Computed values

We ran HSE on Na2HgO2 [Fddd] and found that its calculated band gap is 3.58 eV.
We ran r²SCAN+rVV10 on Sb2 Sn1 Te6 Tl2 [P-3] and found that its net moment is 0.00 μB per atom.